compound & space group & case & functional & remark & magnetic moment [μB per atom] \\
\hline
orthorhombic FeMnGe(010) slab & Pmmn, no. 59 & thickness t = 7.5 Å & LDA & - & 1.73 \\
rhombohedral TlSmSe$_2$(11$\bar{2}$0) slab & R$\bar{3}$m, no. 166 & thickness t = 4.2 Å & PBEsol & - & 1.25 \\
trigonal GaInCo$_6$Sc$_4$ & P$\bar{3}$m1, no. 164 & - & SOGGA & doubtful & 0.13 \\
Ru$_5$TaSi$_4$ & - & film with its surfaces parallel to the (101) planes, approximately 9 Å thick, indexed in the ordered unit cell, with Co on the outermost Ru sites & HSE06 & - & 0.06 \\
cubic MnTlCs$_2$Cl$_6$(110) slab & Fm$\bar{3}$m, no. 225 & thickness t = 14.9 Å & HSE12s & - & 0.40 \\
MoTa$_4$ & - & film with its surfaces parallel to the (001) planes, roughly 8 Å in thickness, a {100} face of the cubic parent, outermost tantalum substituted with zirconium & HSE06 & - & 0.13 \\
rhombohedral Pd$_3$Co$_2$(10$\bar{1}$1) slab & R$\bar{3}$m, no. 166 & thickness t = 6.9 Å & r²SCAN & - & 1.00 \\
ZnCoIr$_2$ & - & film with its surfaces parallel to the (110) planes, thickness of about 8 Å, with substitution of the outermost Co by Ni & HSE06 & - & 0.50 \\
CoTi$_2$ & - & film with its surfaces parallel to the (001) planes, roughly 10 Å in thickness, a {100} face of the cubic parent, outermost titanium substituted with niobium & MS-PBEl & - & 0.63 \\
SrPb3Cu2O6 & C2 & - & PBEsol & - & 0.00 \\
orthorhombic AuUCsSe$_3$ & Cmcm, no. 63 & - & PBEsol & - & 0.33 \\
orthorhombic AlPtCoNb & F222, no. 22 & - & LDA & - & 0.24 \\
Fe5Ir & Cmmm & (100) surface, 6.1 Å film & HSE06 & - & 2.67 \\
trigonal Co$_2$TiP$_2$(11$\bar{2}$0) slab & P$\bar{3}$m1, no. 164 & thickness t = 3.6 Å & PBEsol & - & 0.34 \\
tetragonal Fe$_2$BaSe$_4$(100) slab & I4/m, no. 87 & thickness t = 7.7 Å & MVS & - & 1.15 \\
rhombohedral PdPt$_2$Co(11$\bar{2}$0) slab & R$\bar{3}$m, no. 166 & thickness t = 8.1 Å & HSE12 & - & 0.91 \\